{"formula": "Mo3 Ta2 W2", "sg": "#12", "xc": "BLYP", "density of electronic states g(E) within roughly 0.2 eV on either side of the Fermi level [states/eV per atom]": 0.469}
{"formula": "ordered Sn0.0625Si0.4375Ge0.5", "sg": "#115", "xc": "GFN1-xTB (tight binding)", "shear modulus (VRH average) [GPa]": 35.63, "Hill-averaged Young's modulus [GPa]": 92.24, "C11 [GPa]": 128.9, "C12 [GPa]": 38.21, "C13 [GPa]": 57.55}